DFT results

PBEsol gives tetragonal Sc2TeN (P4/mmm, #123) a θ_D^el of 431.3 K. r2SCAN gives cubic CrUBa2O6 (Fm-3m, #225) a θ_D^el of 441.7 K. PBEsol gives Pb4Sn2S3Se3 (Cm) a θ_D^el of 218.2 K. HSE06 predicts that orthorhombic Al4Cu2Ir (Cmmm, #65) has a θ_D^el of 486.2 K.